Calculated properties

formula & space group & system & theory & remark & result \\
\hline
Sn$_2$Ge$_5$Se$_7$ & C2/m, no. 12 & uniaxial strain ε = -1% along [001] & LDA & - & computed band gap 0.00 eV \\
Al$_3$As$_2$Sb & P3m1, no. 156 & +1.5% biaxial (10$\bar{1}$0) strain at constant perpendicular cell length & PET-OMat-S (machine-learned potential) & without LO-TO splitting & top zone-centre optical mode 341 cm⁻¹ \\